First-principles data

Formula, Symmetry, System, Theory, Remark, Result
TiNiGe, Pnma, +1.5% biaxial strain in the (001) plane, r²SCAN, -, longest distance from Ti to its first shell of neighbours 3.022 Å; strain normal to the (001) plane -1.103 %
TaMo, Fd-3m, -, WC, -, density of states within about 0.2 eV of the Fermi level 0.715 states/eV per atom; mean Fermi velocity 6.735 10⁵ m/s
Fe2SnGe, P4/mmm, -, PBEsol, -, volume 13.3 Å³/atom
Nb3RuN4, P-3m1, -, PBEsol, -, elastic constant C33 751.8 GPa; elastic constant C44 201.1 GPa; Poisson's ratio (Hill average) 0.287; longitudinal speed of sound in a polycrystal 7.983 km/s; transverse speed of sound in a polycrystal 4.362 km/s; elastic Debye temperature 663.7 K
Na2SrPbCl6, R3, -, HSE06, -, calculated smallest direct gap 5.376 eV
GaAlBP3, P3m1, (0001)-plane biaxial strain: +1.5%, PBEsol, -, "energy relative to the unstrained cell 4.772 meV/atom; mean in-plane stress, positive in tension 2.904 GPa"
Zn4SSe2Te, P4/mmm, -, SevenNet-l3i5 (machine-learned potential), without LO-TO splitting, highest zone-center phonon frequency 235 cm-1
AlCoRhNi, Pmmm, -, rVV10, -, volume 12.6 Å³/atom